Computed values

Compound & Symmetry & Case & Functional & Remark & Result \\
\hline
hexagonal NbTe$_{4}$W & P-6m2 & - & WC & doubtful: it includes the strain energy of another functional's geometry & ΔE$_{f}$ -0.23 eV atom⁻¹ \\
Y3FeCu & P63/m & - & PBE & - & net magnetic moment μ 0.03 μB per atom \\
monoclinic LiPd$_{3}$Pt$_{6}$ & Pm & - & PET-OMat-S (machine-learned potential) & - & Hill shear modulus 58.98 GPa; Young's modulus (Voigt–Reuss–Hill average) 160.4 GPa; maximum phonon frequency at Γ (simulation cell) 379.2 cm-1; energy of mixing ΔE$_{mix}$ (reference states: Pt$_{3}$Pd$_{2}$ and Pt$_{3}$Li$_{2}$, both in space group R-3m) -25.69 meV per atom \\
CsRbKScH6 & F-43m & - & PBE & - & static relative permittivity 13.5 \\
rhombohedral Ge$_{2}$TiZr(11-20) surface & R-3m & 3.8 Å film & revPBE & doubtful: it includes the strain energy of another functional's geometry & surface formation energy 1.55 J/m2 \\
rhombohedral CNb$_{2}$S$_{2}$ & R-3m & sheet, 3 layers & LDA & - & D(E) averaged from about 0.2 eV below to about 0.2 eV above E$_{F}$ 0.320 states/eV per atom \\
monoclinic Hf$_{3}$Se$_{8}$V & C2/m & - & PBE+D3(BJ) & doubtful & ΔE$_{f}$ -1.12 eV atom⁻¹ \\
orthorhombic C$_{3}$HfZr$_{2}$ & Immm & - & PBEsol & - & mass per unit volume 8.746 g cm⁻³; mean nearest-neighbour (NN) spacing 2.318 angstrom; a-axis length 3.289 angstrom; unit-cell parameter b 4.648 angstrom; cell length c 9.862 angstrom; Zr–neighbour distance averaged over the 6 closest atoms 2.329 angstrom \\
orthorhombic KNaTe(001) surface & Pnma & 4.6 Å film & PBEsol & - & valence band maximum below the vacuum level 3.14 eV \\
rhombohedral C$_{2}$TaTi(11-20) surface & R-3m & 7.7 Å film & PET-OMat-S (machine-learned potential) & - & surface formation energy 3.27 J/m2 \\
Si3Ge2Sn & P3m1 & neutral H interstitial, under +1% of biaxial strain in the (0001) plane (on the ordered crystal's own axes), 24-atom cell & HSE06 & - & computed widest band gap in the vicinity of the Fermi level 0.612 eV; computed occupied-unoccupied gap 0.000 eV \\
monoclinic Ge$_{2}$SSe$_{3}$ & C2 & - & PET-OMat-S (machine-learned potential) & - & cell volume per atom 28.9 Å³/atom \\
GeSiO4 & C2221 & (110) surface, 5.0 Å film & MACE-MPA-0 (machine-learned potential) & - & surface formation energy 0.55 J/m2 \\
tetragonal Al$_{3}$As$_{2}$P & I-4m2 & - & SevenNet-0 (machine-learned potential) & - & ΔE$_{f}$ -0.54 eV atom⁻¹ \\
4H-carborundum(10-10) surface & - & 8.0 Å film, hydrogen-capped & PBEsol+D3(BJ) & - & CBM depth below vacuum 2.18 eV \\
cubic C$_{3}$GeSi$_{4}$ & P-43m & Ga-for-Si substitution, 25% Ga & LDA & - & D(E) averaged from about 0.4 eV below to about 0.4 eV above E$_{F}$ 0.230 states/eV per atom \\